First-principles data

## WSn2S6 (space group C2/m), [010] axis strained uniaxially by -2%
rev-vdW-DF2 results
density of states within about 0.2 eV of the Fermi level: 0.551 states/eV per atom
energy relative to the unstrained cell: 3.151 meV/atom
uniaxial stress, positive in tension: -2.092 GPa

## LiSmPd2P2 (space group P-3m1)
BEEF-vdW results
density of states within about 0.2 eV of the Fermi level: 1.453 states/eV per atom
spin polarisation near the Fermi level: 66.36 %
largest spin moment on one atom: 5.367 μB

## Ca2Au5Al2 (space group P4/mmm), +1% (100) biaxial strain, out-of-plane dimension fixed
r2SCAN results
remark: doubtful
density of states within about 0.2 eV of the Fermi level: 0.424 states/eV per atom

## TaNb2MoAs4 (space group Pmm2)
r2SCAN results
remark: doubtful: the average over energy may be far from the value at the Fermi level itself, and can even change the other way
density of states within about 0.2 eV of the Fermi level: 0.349 states/eV per atom

## Sc4CdCu2Zn (space group R-3m)
HSEsol+SOC results
density of states within about 0.2 eV of the Fermi level: 0.560 states/eV per atom

## MoRuIrO6 (space group P3m1), (0001)-plane biaxial strain: -2.4%
MS1 results
density of states within about 0.2 eV of the Fermi level: 0.400 states/eV per atom
spin polarisation near the Fermi level: -9.36 %
largest spin moment on one atom: 1.716 μB

## In3BP2Sb2 (space group Pm)
MS1 results
density of states within about 0.2 eV of the Fermi level: 0.389 states/eV per atom

## Ti2Ni7 (space group Fmmm)
PBEsol results
density of states within about 0.2 eV of the Fermi level: 1.026 states/eV per atom